First-principles data

According to r²SCAN+rVV10, the etch step (*Si)(*SiH)2SiH + H2O(g) → (*Si)(*SiH)2Si(OH) + H2(g) (H2O replacing H) on Si(110) surface with each topmost Si atom bonded to one H atom (periodic slab with a lateral area of 1.25 nm²) (remark: its k-points omit Γ, so the gap may be too wide) has a lowest unoccupied level of the slab (after the step, with any gaseous product gone, relative to vacuum) of -3.31 eV.